Simulation summary

Crystal & Theory & Length of the Fe-N bond to the dissociating ligand before dissociation [Å] & Overall Wiberg-Mayer bond order between the leaving ligand and the rest of the complex & Relaxed force constant of the bond that breaks [N/m] & Bader charge of the leaving ligand in the reactant [e] & ΔE$_{elec}$ for dissociation into unrelaxed fragments [kJ/mol] \\
\hline
gas-phase reaction Fe(CO)4(NMe3) → Fe(CO)4 + NMe3 & PBE0-D3(BJ) & 2.119 & 0.29 & 118 & 0.17 & 201 \\